Calculated properties

Task: estimate the GGA-PBEsol result for a (110) film of BPC2 (about 11 Å thick ({112} on the underlying tetragonal axes), with Al for the outermost B).
Answer: workfunction 4.64 eV

Q: What does GGA-PBEsol give for Ta2NbN3(10-10) surface [P-62m, no. 189] (4.5 Å film)?
A: The workfunction is 4.63 eV.

Task: estimate the GGA-PBE result for the (100) surface of NbW [Cmmm] (6.4 Å film).
Answer: workfunction 3.80 eV

Task: estimate the GGA-PBE result for C49 titanium disilicide(001) surface [Cmcm, no. 63] (7.2 Å film).
Answer: workfunction 4.43 eV
In the lab, TiSi2 (Fddd) shows a work function of 3.95 eV.

Q: What does GGA-PBE give for Sb substituting for Sn (next to 5 S and 1 Se) in a sheet of TiSn3S7Se (11.1% Sb)?
A: The workfunction is 5.86 eV.

Task: estimate the r²SCAN result for D03 trimanganese silicide(110) surface (6.0 Å film) (remark: doubtful).
Answer: workfunction 4.66 eV

Task: estimate the GGA-PBE result for a (110) film of Al2Cu (about 8 Å thick, with In for the outermost Al).
Answer: workfunction 4.17 eV

Q: What does r²SCAN give for a thin (001)-oriented layer of MgCuAl2 (about 14 Å thick)?
A: The workfunction is 4.33 eV.